Computed values

We ran HSE on Cs2BiCu3F11 [Cm] and found that its formation energy is -2.24 eV/atom.